Calculated properties

Formula; Symmetry; Functional; Electron effective mass for density of states calculations [m₀]; N_C (300 K) [cm⁻³]; Spacing of the two lowest CBs [eV]; Hole effective mass [m₀]; m_h* (DOS) [m₀]; N_V (300 K) [cm⁻³]
TlBa2PaO6; C2/m; r2SCAN meta-GGA; 3.2; 1.4e+20; 0.44; 1.1; 3.4; 1.6e+20